Computed values

the reaction Si2H6* → SiH3SiH2* + H* on Si-terminated Mo3Si(110) precovered with 8.9 Cl per nm², 1.35 nm² cell by optB88-vdW//rev-vdW-DF2 (remark: the same calculation in rev-vdW-DF2 missed its lab check on clean surfaces' barriers; an adsorbed state may be short-lived; the layer rearranges into a higher form than its reference, and a lower one may exist; no saddle, and the path may rise further) -> energy of the proposed path's top above the adsorbed reactant 1.24 eV
the reaction SiClN(C(CH3)(NCH3))(CH3)* → SiN(C(CH3)(NCH3))(CH3)* + Cl* on Sc/Si-terminated ScSi(010) (axes c < a < b) by r²SCAN+rVV10//rev-vdW-DF2 (remark: the same calculation in rev-vdW-DF2 missed its lab check; no saddle was found on the path) -> energy of the proposed path's top above the adsorbed reactant 0.00 eV
dissociation of SiBr2N(CH3)2* into SiBrN(CH3)2* and Br* on the Si-terminated HfSi(210) surface (lattice parameters b < c < a) by rev-vdW-DF2 (remark: this method missed its lab check; a bond is so stretched that an adsorbate may be little more than its pieces; no saddle was found on the path) -> energy of the proposed path's top above the adsorbed reactant 0.01 eV
reaction Cu(iPr-amd)* → Cu* + iPr-amd* on Al-terminated θ-CuAl2(001) precovered with 0.5 iPr-amd per nm², 1.83 nm² cell, iPr-amd: N,N'-diisopropylacetamidinate by rev-vdW-DF2 (remark: this method missed its lab check on clean surfaces' barriers; the surface itself rearranges; the barrier may be far too high, as the top wasn't joined to the reactant; no saddle, as the path falls straight to the products) -> energy of the proposed path's top above the adsorbed reactant 0.39 eV, energy of the proposed path's top relative to the gas-phase reactant -3.89 eV
MoBr4* → MoBr3* + Br* on Mo(110) already carrying 10.7 × 10¹⁴ Si adatoms/cm², 1.12 nm² cell by rev-vdW-DF2 (remark: this method missed its lab check on clean surfaces' barriers; no saddle was found on the path) -> energy of the proposed path's top above the adsorbed reactant 0.11 eV, energy of the proposed path's top relative to the gas-phase reactant -2.45 eV
Al(CH3)2Br* splitting into Al(CH3)Br* and CH3* on the (110) facet of D0₂₃-ZrAl3, Al-terminated by rev-vdW-DF2 (remark: this method missed its lab check; no saddle, as the path falls straight to the products; the top lies below the separated reactants or products) -> energy of the proposed path's top above the adsorbed reactant -0.04 eV, energy of the proposed path's top relative to the gas-phase reactant -1.56 eV
Co(CO)3(NO)* → Co(CO)2(NO)* + CO* step on a mixed Co/Si-terminated CoSi(100) slab carrying 3.4 co-adsorbed CO per nm² beforehand, 1.17 nm² cell by r²SCAN+rVV10//rev-vdW-DF2 (remark: the same calculation in rev-vdW-DF2 missed its lab check on clean surfaces' barriers; an adsorbed state may be short-lived; it may split as it lands; no saddle, as the path falls straight to the products; the slab's lower magnetic state isn't used; further bonds break past the saddle) -> energy of the proposed path's top above the adsorbed reactant 0.00 eV
Ru(CH2CHCHCH2)(CO)3* → Ru(CO)3* + CH2CHCHCH2* on NH-precovered Ru(0001) (7.5 NH/nm²), 1.59 nm² cell by optB88-vdW//rev-vdW-DF2 (remark: the same calculation in rev-vdW-DF2 missed its lab check on clean surfaces' barriers; a ligand is bound by another atom than usual; the layer has a lower arrangement that the search missed; no saddle, and the path may rise further) -> energy of the proposed path's top above the adsorbed reactant 0.99 eV